DFT results

rev-vdW-DF2 gives the elementary step NH₃(ads) + O(ads) → NH₂(ads) + OH(ads) on θ-CuAl₂(001) with Al termination a stretched N-H bond length in the TS geometry (bond breaking) of 2.59 angstrom, a H···O distance in the TS geometry (bond making) of 0.98 angstrom, a magnitude of the imaginary frequency at the transition state in the rigid-slab approximation of 171 cm^-1, a q_Bader(ads) at the TS of -1.76 e and a ZPE(TS) − ZPE(reactant state) of -0.06 eV.
DD-RSH-CAM gives Cu on Al's site in In3AlAs4 (P-43m) (an ordered alloy) (remark: spin-orbit coupling matters here, and is left out; may be too deep; less sure for a partly filled d or f shell; a charge may not be stable; this method missed its lab check) a (−/2−) level relative to the valence band maximum of 1.06 eV and a (−/2−) level's depth below the conduction band minimum of 0.09 eV.
r2SCAN on r2SCAN+rVV10 geometries predicts that a C atom (in C4F6; bonded to F and 2 C; one of 2 alike) of reacted octafluorocyclobutane (split into C4F6 (on Ti) and 2 × F (on Ti)) on clean TiN(100) (adsorbate coverage of 0.86 per nm²) (remark: other products may be lower) has a Bader effective charge of carbon in the ground state of 0.63 e.
DD-r2SCAN + one-dimensional multiphonon theory with HSE06 coupling gives Ta in an interstitial position in monoclinic HfO₂ (P2₁/c) (total magnetization (μB): 1 for q = +2, 0 for q = +1) (remark: other routes probably dominate; near or past the s-wave limit, so it only shows fast capture; such values missed their lab check badly, and real capture can be far faster) a direct multiphonon electron capture cross-section at 300 K, charge state +2 of 5e-17 cm².